First-principles data

We ran binary-encounter-Bethe (BEB) theory on G0W0 levels//ωB97X-D3(BJ) on gaseous OsO2F (name: fluorodioxoosmium) (remark: not checked against measurements) and found that its total electron-impact ionization cross section at 100 eV is 8.84 Å², its total electron-impact ionization cross section at 200 eV is 7.73 Å², its total electron-impact ionization cross section at 500 eV is 4.92 Å² and its total electron-impact ionization cross section at 1000 eV is 3.08 Å².
We ran binary-encounter-Bethe (BEB) theory on G0W0 levels//ωB97X-D3(BJ) on gaseous SnFCl2 (name: dichlorofluorotin) (remark: not checked against measurements) and found that its total electron-impact ionization cross section at 100 eV is 10.8 Å², its total electron-impact ionization cross section at 200 eV is 8.56 Å², its total electron-impact ionization cross section at 500 eV is 5.01 Å² and its total electron-impact ionization cross section at 1000 eV is 3.03 Å².
When gaseous TaCl4(O2CH) (name: tetrachloro(formato)tantalum) is calculated with binary-encounter-Bethe (BEB) theory on G0W0 levels//ωB97X-D3(BJ) (remark: not checked against measurements), the total electron-impact ionization cross section at 100 eV is 21.7 Å², the total electron-impact ionization cross section at 200 eV is 17.3 Å², the total electron-impact ionization cross section at 500 eV is 10.2 Å² and the total electron-impact ionization cross section at 1000 eV is 6.20 Å².
When gaseous SiCl3(OiPr) (name: trichloro(isopropoxy)silane) is calculated with binary-encounter-Bethe (BEB) theory on G0W0 levels//ωB97X-D3(BJ) (remark: not checked against measurements), the total electron-impact ionization cross section at 100 eV is 21.7 Å², the total electron-impact ionization cross section at 200 eV is 17.1 Å², the total electron-impact ionization cross section at 500 eV is 9.95 Å² and the total electron-impact ionization cross section at 1000 eV is 6.00 Å².